Calculated properties

| Compound | System | Functional | Remark | Maximum zone-center phonon frequency (no LO-TO splitting) [cm^-1] |
|---|---|---|---|---|
| CrCl3 | sheet | PBEsol | without LO-TO splitting | 379 |